DFT results

- MgGa3O [Pm-3m]: r²SCAN electronic density of states near the Fermi level (within about 0.2 eV) 0.404 states/eV per atom
- CsIn2 [Imma, #74]: LDA E_form -0.17 eV/atom
- Al3CaFe2 [P4/mmm, #123], +1.12% [110]/[001] shear strain: HSE06 electronic density of states near the Fermi level (within about 0.2 eV) 0.242 states/eV per atom, near-EF spin polarization -0.22 %, largest on-site spin moment 2.771 μB, energy difference ΔE with respect to the unstrained lattice 0.324 meV per atom, shear stress τ 0.556 GPa
- BaSrMgIn [F-43m]: r²SCAN E_form -0.31 eV/atom